When Ti12AlCd3P2 (P-6) is calculated with PET-OMat-S (machine-learned potential), the bulk modulus K is 108 GPa. When Cd3ZnS3Te (Pm) is calculated with DFT-LDA, the bulk modulus K is 71 GPa.